Calculated properties

formula; space group; system; functional; result
AlZnPSe; R3m; -; strained cells' levels (r2SCAN, without spin-orbit coupling); hole deformation potential 2.4 eV
CaSrSi4; I-4m2; -; r2SCAN meta-GGA; ΔHf -0.40 eV/atom
akimotoite (magnesium metasilicate); -; -; r2SCAN meta-GGA; lattice contribution to the thermal conductivity at 300 K, maximized over direction (Boltzmann equation, r2SCAN functional) 28.09 W/mK
CdAg2GeTe4; Pc; temperature: 600, bands: hse06, carriers: holes, doping: 19; strained cells' stresses (r2SCAN); longitudinal modulus used as AMSET input 61 GPa
TlKCl4; I4_1/a; -; r2SCAN+rVV10; "crystal density 3.62 g cm⁻³; formation energy with respect to competing phases -4 meV per atom; E_coh per atom 2.84 eV/atom"
Al2Cs2As2O7; Imm2; -; r2SCAN+rVV10; "crystal density 4.01 g cm⁻³; formation energy with respect to competing phases -27 meV per atom; E_coh per atom 5.05 eV/atom"
scheelite-type rubidium pertechnetate; -; -; r2SCAN meta-GGA; "crystal density 3.67 g cm⁻³; formation energy with respect to competing phases -154 meV per atom; E_coh per atom 4.91 eV/atom"
zirconium ditelluride; P-3m1; -; r2SCAN meta-GGA; "square root of the Fermi-surface average of v_F² 4.95 10⁵ m/s; ωp,a 2.64 eV; ωp,b 2.64 eV; intraband plasma frequency for c-axis polarisation 1.53 eV; average in-plane plasma frequency (r2SCAN) 2.64 eV"